Simulation summary

crystal & space group & system & method & remark & result \\
\hline
reaction MoH2Cp2* → MoHCp2* + H* on Mo(111) & - & - & harmonic transition-state theory on r²SCAN+rVV10//rev-vdW-DF2 & the same calculation in rev-vdW-DF2 missed its lab check on barriers; an adsorbate's ring lies on the surface, and has nearly left its metal; it probably has a faster way to split & log10 of the rate constant of the forward reaction in s⁻¹ at 200 °C 13.0; log10 of the rate constant of the forward reaction in s⁻¹ at 300 °C 13.1; log10 of the rate constant of the forward reaction in s⁻¹ at 400 °C 13.1; log10(k_rev/s⁻¹) at 300 °C, per site at unit coverages 12.8 \\
CH3CH2OH* on cod-precovered Ru(0001) (1.3 cod/nm²) & - & 1.59 nm² cell, cod: 1,5-cyclooctadiene & rev-vdW-DF2 & this method missed its lab check on clean surfaces & E_ads (negative if bound) -0.69 eV \\
a-InGaZnO (In:Ga:Zn = 2:1:2) & - & Zn atom (bonded to 4 O; 3.33 Å from the defect) at an O vacancy with one H 2.2 Å away (charge -1; as H on metal; the missing O was bonded to 2 In and 1 Zn; the metals nearest to the vacant site are Zn at 1.7 Å, In at 2.0 Å, In at 2.4 Å, Zn at 2.9 Å and Ga at 3.5 Å) & DFT-r2SCAN & such values missed their lab check; a learned potential made the glass; metals trap two of the electrons, and in HSE06 such forms are almost never as stable as charge +1 & C_Q(⁶⁷Zn) -13.4 MHz; quadrupolar asymmetry parameter η_Q 0.31 \\
isolated O atom adsorbed on the bare (10-10) facet of wurtzite ZnO & - & - & HSE06//r²SCAN+rVV10 & the same calculation in r2SCAN+rVV10 missed its lab check on barriers; assumes that the spin changes freely along the path & adatom migration barrier for hopping in the most favorable direction 0.775 eV; activation energy for adatom hopping in the second easiest direction 1.110 eV \\
nitrogen dangling bond with three Ga neighbours plus an added F atom, near the interface of SiO2 grown on the polar faces of GaN & - & depth 1.1 Å in the GaN, N-polar (000-1) face against SiO2, interface 2 & DFT-r2SCAN & one site in one model; the site was built around H, so may be tight; a lower structure may be missing; a nearby site is lower; a lower state of another sort isn't counted; not checked against measurements & E_bind(F) referenced to F interstitial 4.9 Å deep in GaN, E_F at valence-band maximum of GaN, positive for binding 1.96 eV \\
amorphous oxide of In and Zn in the atomic ratio 1:2 & - & O atom (bonded to 2 In and 2 Zn; to 1 In and 3 Zn without the defect; 3.72 Å from the defect) at interstitial H (charge +1; as a hydroxyl; nearest metals Zn at 2.3 Å, In at 2.7 Å, Zn at 2.8 Å, In at 2.9 Å and Zn at 3.0 Å) & DFT-r2SCAN & such values missed their lab check; a learned potential made the glass; includes a lasting rearrangement of the glass & C_Q(¹⁷O) 3.99 MHz; quadrupolar asymmetry parameter η_Q 0.73 \\
monoclinic HfO2 & P21/c & Ba on Hf's site next to interstitial Li, charge 0, spin 1/2, about C1 symmetry, nucleus: Li with 4 O at 1.82 to 1.96 Å and 3 Hf at 2.63 to 2.72 Å, part of the defect, 2.88 Å from the atom with the most spin & DFT-HSE06 & this charge is never the stable one & A(⁷Li) principal value (smallest in magnitude) 1.65 MHz; intermediate-magnitude principal value of the ⁷Li hyperfine tensor -2.59 MHz; largest-magnitude principal component of the ⁷Li HFC tensor -3.66 MHz \\
B diffusion along the Σ13 symmetric tilt grain boundary of bcc W with boundary plane (431) and tilt axis [-111] & - & - & DFT-PBEsol & the same calculation in r2SCAN missed its lab check & energy of substitutional B relative to the lowest-energy B configuration there 1.65 eV; ΔE(B_i) relative to the most stable B state there 0.00 eV \\
(111) surface of germanium with every outermost atom terminated by a single hydrogen atom & - & etch step (*Ge)GeH2(OH) + H2O(g) → *GeH + GeH2(OH)2(g) (H2O breaking the last Ge-Ge back bond), 1.25 nm² surface cell & r²SCAN+rVV10 & - & Ge-O distance at the transition state (a bond that the reaction forms) 2.04 Å; Ge-H distance at the transition state (a bond that the reaction forms) 2.34 Å; scissile O–H bond length in the transition structure 1.00 angstrom; scissile Ge–Ge bond length in the transition-state geometry 3.11 angstrom \\
reaction Hf(NH2)CpCl* → HfCpCl* + NH2* on Hf/N-terminated HfN(100) & - & - & harmonic transition-state theory on RPBE//rev-vdW-DF2 & - & log10 of the rate constant of the forward reaction in s⁻¹ at 200 °C 1.9; log10 of the rate constant of the forward reaction in s⁻¹ at 300 °C 3.7; log10 of the rate constant of the forward reaction in s⁻¹ at 400 °C 5.1; log10(k_rev/s⁻¹) at 300 °C, per site at unit coverages 9.1 \\
amorphous Ga2O3 & - & O atom (bonded to 3 Ga; 2.61 Å from the defect) at an O vacancy (charge 0; the missing O was bonded to 3 Ga; nearest metals Ga at 1.4 Å, Ga at 1.5 Å, Ga at 2.8 Å, Ga at 3.2 Å and Ga at 3.3 Å) & LAK on r²SCAN geometries & such values missed their lab check; a learned potential made the glass & C_Q(¹⁷O) 5.66 MHz \\
clean Pd(111) & - & ordered monolayer of the phosphonic acid C10H6F17O3P (R-PO(OH)2 → RPO3H* + ½ H2, R = 1H,1H,2H,2H-perfluorodecyl) & rev-vdW-DF2 & not checked against measurements; r2SCAN+rVV10's magnetism here may be an artefact; a small difference, which magnifies errors & ΔE per added molecule (3.05 → 3.81 molecules/nm², ΔE < 0 favorable) -1.3 eV \\
bond scission Si2H6* → SiH3SiH2* + H* on Ni/Si-terminated NiSi(111) bearing 1.9 coadsorbed dimethylaminopropoxide (dmap) per nm² & - & 1.54 nm² cell, dmap: 1-dimethylamino-2-propoxide & r²SCAN+rVV10//rev-vdW-DF2 & the same calculation in rev-vdW-DF2 missed its lab check on clean surfaces' barriers; the layer has a lower arrangement that the search missed; the surface itself rearranges & apparent activation barrier, referenced to the gas-phase reactant -0.53 eV \\
antipolar orthorhombic (Pbca) HfO2 with S on 6.25% of the anion sites & - & fully relaxed Hf32O60S4 supercell & DFT-PBEsol & not checked against measurements & smallest pseudocubic lattice constant 5.036 angstrom; intermediate edge length of the pseudocubic cell 5.098 angstrom; largest pseudocubic lattice parameter 5.297 angstrom \\
CoCp(CO)2 adsorbed on Si(111), with one CH3 on each top Si atom & - & molecularly adsorbed at 0.87 per nm² & r²SCAN+rVV10 & - & smallest interatomic distance between non-bonded adsorbate O and surface H atoms 2.75 angstrom; largest change in d(Co–C) from the free to the adsorbed molecule -0.040 angstrom; largest Δr(C–C) upon adsorption -0.036 angstrom \\
slab of GaN(0001) passivated with NH2 on ¾ of its uppermost Ga atoms and NH3 on the remaining ¼, after one-for-one replacement of NH2 by Br to a coverage of 5.7 Br/nm² & - & removal of one surface atom as GaBr3(g), 1.05 nm² surface cell & HSE06//r²SCAN+rVV10 & not checked against measurements; a rebuilt layer, which a real surface needn't reach; an upper bound; the polar slab has an unscreened field & removal energy at the easiest site found, with any ligands taken from the surface 3.76 eV \\